Calculated properties

Q: What does r2SCAN give for a •N≡Al2Ga center near the SiO₂ interface with polar Al₀.₂₅Ga₀.₇₅N surfaces (0.8 Å into the Al0.25Ga0.75N from interface 2, the N face, (000-1), of Al0.25Ga0.75N against SiO2, total charge +1, reaction: N-H + H on an anion → bare N + H2) (remark: one path at one site in one model; not checked against measurements)?
A: The energy of the initial state relative to the neutral dangling bond alone, H2 in the gas and a hole at the valence edge of Al0.25Ga0.75N is -4.33 eV.

Q: What does HISS give for a two-Si-backed N dangling-bond trap near Si₃N₄ on polar-face Al₀.₂₅Ga₀.₇₅N (3.3 Å into the amorphous Si3N4 from interface 2, the N face, (000-1), of Al0.25Ga0.75N against Si3N4, total charge +1, reaction: N-H + H on an anion → bare N + H2) (remark: one path at one site in one model; the bonds that change differ from those named; an end point may not be fully relaxed; not checked against measurements)?
A: The energy of the initial state relative to the neutral dangling bond alone, H2 in the gas and a hole at the valence edge of Al0.25Ga0.75N is -6.19 eV.